Simulation summary

PBEsol gives $\mathrm{Cu_{As}}$ (q = 0) in SrCuAs in I4$_1$md, no. 109 (supercell size: 54 atoms, reference: pure elements) a defect formation enthalpy ΔH$_f$ of 2.7 eV.

HSE06 gives $\mathrm{O_{i}}$ (q = 0) in LaFe$_2$ in Fd-3m, no. 227 (Fe-rich environment, 24 atoms per supercell) (remark: doubtful: it includes the strain energy of another functional's geometry) a defect formation enthalpy ΔH$_f$ of -1.8 eV.

r2SCAN predicts that $\mathrm{V_{Ga}}$ (q = 0) (site 5 of 5) in Ga$_5$Al$_2$P$_5$As$_2$ in Cm, no. 8 (supercell size: 28 atoms, reference: pure elements) has a defect formation enthalpy ΔH$_f$ of 4.9 eV.

r2SCAN gives $\mathrm{V_{N}}$ (q = 0) (site 6 of 6) in Sc$_3$In$_2$AlN$_6$ in Pm, no. 6 (supercell size: 48 atoms, reference: pure elements) a defect formation enthalpy ΔH$_f$ of 2.4 eV.

PBEsol predicts that a neutral In-on-V antisite in V2Ru3In in P4/mmm (24-atom cell, from the pure elements) has a defect formation enthalpy ΔH$_f$ of 1.1 eV.

SCAN predicts that a neutral Rh vacancy in MgRh2Si in Fm-3m (32-atom cell, from the pure elements) (remark: doubtful: it includes the strain energy of another functional's geometry) has a defect formation enthalpy ΔH$_f$ of 1.7 eV.

LDA predicts that $\mathrm{V_{Te}}$ (q = 0) (site 2 of 5) in Mg$_2$Cd$_4$SeTe$_5$ in Pmm2, no. 25 (supercell size: 24 atoms, reference: pure elements) (remark: doubtful: it includes the strain energy of another functional's geometry) has a defect formation enthalpy ΔH$_f$ of 3.1 eV.

r2SCAN+rVV10 predicts that $\mathrm{O_{i}}$ (q = 0) in Ru$_5$CuAl$_6$ in Immm, no. 71 (supercell size: 24 atoms, reference: pure elements) has a defect formation enthalpy ΔH$_f$ of -0.8 eV.